Calculated properties

When Sc2ZnHfO6 (R3) is calculated with LDA+U, the wavenumber of the lowest-lying optical phonon at the Brillouin zone centre (negative if imaginary) is 126.7 1/cm, the orientationally averaged electronic relative permittivity ε_r,∞ is 4.749, the static refractive index n(0) averaged over directions is 2.179 and the birefringence Δn (n_e − n_o) is -0.082. We ran HSE06 on AgCd2AlTe4 (I-42m) and found that its wavenumber of the lowest-lying optical phonon at the Brillouin zone centre (negative if imaginary) is 35.71 1/cm. When YIrH6 (R-3m) is calculated with vdW-DF2, the wavenumber of the lowest-lying optical phonon at the Brillouin zone centre (negative if imaginary) is -134.3 1/cm. When TaMoIr2 (Cmmm) is calculated with PET-OMAD-S (machine-learned potential), the wavenumber of the lowest-lying optical phonon at the Brillouin zone centre (negative if imaginary) is 103.4 1/cm. We ran r2SCAN on Sr4NBiO (I4mm) and found that its wavenumber of the lowest-lying optical phonon at the Brillouin zone centre (negative if imaginary) is -125.1 1/cm. We ran PBEsol on LaScInN3 (Imm2) and found that its wavenumber of the lowest-lying optical phonon at the Brillouin zone centre (negative if imaginary) is 99.05 1/cm. We ran MACE-MPA-0 (machine-learned potential) on Y2NiPtC (P4/mmm) and found that its wavenumber of the lowest-lying optical phonon at the Brillouin zone centre (negative if imaginary) is 41.65 1/cm. We ran PBEsol on ordered Ti3In0.5Ga0.5 (P-6m2) (on the lattice of Ti6InBi) and found that its wavenumber of the lowest-lying optical phonon at the Brillouin zone centre (negative if imaginary) is 101.5 1/cm.